Calculated properties

Crystal	System	Functional	Remark	IR intensity per cell with the field normal to the surface [km/mol]
α-cristobalite SiO2(101) with 4.9 single silanols per nm²	band of the antisymmetric C-H stretch of CH3 bonded to Si (6 modes per cell) at the reacting site before the step O-SiMe3* + BCl3 → O-BCl2* + SiMe3Cl (earlier: SiMe3(NMe2) binds at O-H and loses NMe2 as HNMe2), 1.6 nm² cell	r²SCAN+rVV10	not checked against measurements	17